Simulation summary

Calculations on fluorine incorporated on the oxygen sublattice in CsLiO4S [#62] (4c position, (x, y, z) = (0.04, 0.25, 0.58)) with r2SCAN with HSE06 band edges (remark: The perfect crystal gains by a distortion that a defect or a carrier set off in another calculation, so it is probably unstable at 0 K, and these numbers are for the undistorted form) yield a number of unpaired electrons in the +1 charge state of 0.00, a number of unpaired electrons in the 0 charge state of 1 and a number of unpaired electrons in the -1 charge state of 0.00.

Calculations on the (100) surface of zircon-type YAsO4 [I41/amd] (ending in O over YAsO2, from the bulk band edges) with HSE06 yield a CBM depth below vacuum of 2.94 eV.

Calculations on the MgO3Sn (11-20) surface [#161] (outermost layer O, subsurface 2 O, from the bulk band edges) with r2SCAN yield a CBM depth below vacuum of 5.11 eV.

Calculations on the Ag3FeO8V2 (100) surface [#15] (outermost layer AgO (out of AgVO2), subsurface VO (out of AgVO2) and O, from the bulk band edges) with r2SCAN+U yield a CBM depth below vacuum of 4.60 eV.

Calculations on a pair made of hafnium incorporated on the aluminum sublattice and silicon incorporated on the aluminum sublattice in θ-Al2O3 with HSE06 yield a pairing energy (E_F at the VBM, positive means attraction) of -0.42 eV, a pairing energy (E_F at midgap, positive means attraction) of -0.42 eV, a pairing energy (E_F at the CBM, positive means attraction) of 1.33 eV and a pairing energy (neutral defects, positive means attraction) of 1.75 eV.

Calculations on the Ag2O2Pd (013) surface [#71] (outermost layer O, subsurface Ag) with r2SCAN yield a direction-averaged surface stress (tensile positive) of 1.2 N/m.

Calculations on phosphorus incorporated on the selenium sublattice in Al2BiSe4 [#126] with r2SCAN+rVV10 with HSE06 band edges (remark: further charges may be stable) yield a (-/0) acceptor level above the valence band of 0.88 eV and a (-/0) acceptor level below the conduction band of 2.14 eV.

With r2SCAN+rVV10, we obtain for a random alloy of Ge0.938Fe0.062Se2 [I-42d] a heat of mixing of 9.9 meV atom⁻¹, an alloy interaction parameter of 0.508 eV per shared site, a spin magnetisation per atom of 0.08 Bohr magnetons per atom, a ρ of 4.76 g cm⁻³ and a (V − V_Vegard)/V_Vegard of 0.1 %.

With HSE06, we obtain for the (10-11) surface of Ba3Mn2PtO9 [R-3m] (ending in Ba over O, from the bulk band edges) a VBM depth below vacuum of 5.70 eV.

With r2SCAN with HSE06 band edges, we obtain for a hydrogen interstitial defect in skutterudite As3Co (in the growth regime where the defect forms most readily) a formation energy ΔE_f with the Fermi level at the center of the bandgap of 1.67 eV.

Calculations on Cd4SeTe3 [#25] with r2SCAN+rVV10 yield an energy above the convex hull of 8 meV atom⁻¹, an E_coh of 2.50 eV/atom, a ρ of 5.74 g cm⁻³ and a formation energy with SOC of -0.555 eV/atom.

With r2SCAN with HSE06 band edges, we obtain for a gallium antisite on the nitrogen site in cubic GaN (in the growth regime where the defect forms most readily) (remark: further charges may be stable) a formation energy ΔE_f with the Fermi level at the center of the bandgap of 5.83 eV.